Calculated properties

[PBEsol+DMFT] AgNiPd6 (P4/mmm, tetragonal): calculated bandgap energy = 0.00 eV
[HSE06] CuInS (R-3m, rhombohedral): calculated bandgap energy = 0.00 eV
[HSEsol] Co2Si (dicobalt silicide) (Fm-3m, cubic): calculated bandgap energy = 0.00 eV; vs experiment: Co2Si (Pnma): band gap 0 eV (metallic, no gap)
[PBEsol+DMFT] MoSe4Ta2Te2 (P3m1, trigonal): calculated bandgap energy = 0.00 eV
[HSE06+D3(BJ)] SO2 (sulfurous anhydride) (P42/mnm, tetragonal): calculated bandgap energy = 0.00 eV
[HSE06] Ba3HfO9Ti2 (Amm2, orthorhombic), -0.75% (010) biaxial strain: calculated bandgap energy = 4.02 eV
[HSE06] Mn2GeI6 (C2/m): calculated bandgap energy = 2.98 eV
[PBEsol0] AlGaIn2Se6 (P1, triclinic), uniaxially strained by +2.25% along [001], zero transverse strain: calculated bandgap energy = 2.53 eV